At the HSE06 on r2SCAN+rVV10 geometries level, La,Nb-codoped polar orthorhombic ZrO2 (Pca2₁) with 6.25% La and 6.25% Nb on the cation sites (epitaxially strained to the (001) plane of the polar phase at -2% biaxial strain, in its own lowest-energy orientation, single Zr28La2Nb2O64 SQS) (remark: not checked against measurements) shows a computed band-gap energy (counting any defect levels) of 4.63 eV. According to rev-vdW-DF2 with spin-orbit coupling, a bilayer of GaSe-type GaInS2 (S-In-Ga-S from the bottom) on HfSe2 in AbC BccB stacking (stacking sequence read from the bottom up, capital letters denote anions, lattice-matched by strain) (remark: not checked against measurements) has a computed band-gap energy of 0.30 eV. According to HSE06 on r2SCAN+rVV10 geometries, zinc-doped wurtzite BeO (25% of cation sites) (zero stress, single Be36Zn12O48 SQS, homogeneous polarization switching via the nonpolar h-BN-like phase) has a computed band-gap energy (at the transition state) of 5.33 eV. According to r2SCAN+rVV10, layered hexagonal (held flat) ZnO with Co on 16.7% of the cation sites (stress-free, one quasi-random Zn40Co8O48 cell) (remark: the same calculation in HSE06 missed its lab check; a structure has almost no gap, so the k-mesh may be too coarse) has a computed band-gap energy (counting any defect levels) of 0.13 eV. At the HSE06 on r2SCAN+rVV10 geometries level, wurtzite ZnO with Li on 8.33% of the cation sites and compensating vacancies on 4.17% of the O sites (stress-free, one quasi-random Zn44Li4O46 cell) (remark: this method missed its lab check) shows a computed band-gap energy (counting any defect levels) of 2.50 eV. At the LDA level, a single NbOF2 sheet adopting the NbOI2 crystal structure (polar input structure, geometry optimized) (remark: not checked against measurements; rough, as the gap is nearly or fully closed; it has no polar well; another form is lower than the polar one) shows a computed band-gap energy of 0.10 eV.